DFT results

* tetragonal AgCuNi2Ti8 (I4/mmm): EAM (force field) transverse speed of sound in a polycrystal 2.331 km/s, elastic Debye temperature 309.1 K
* beta-NaFeO2-type magnesium silicon nitride, Se dopant on a N site (SeN) (site 2 of 2), Se doping level: 3.12%: r2SCAN+D4 net spin moment of the cell 1 μB, largest spin moment on one atom 0.138 μB